Computed values

[the Bethe-Salpeter equation (on r²SCAN's bands)] Li3NbO4 (trilithium niobate) [P-43m], gap: G0W0: Bethe-Salpeter binding energy Eb of the first singlet exciton = 2.481 eV, first bright exciton energy above S1 = 158 meV, total oscillator strength f_tot of the first bright exciton = 0.30 per nm³, lowest bright exciton oscillator strength for optimally polarised light = 0.3 per nm³, ΔEST = 413.9 meV